HSE06 gives AgP4Br (P21, #4) a theoretical band gap of 1.12 eV.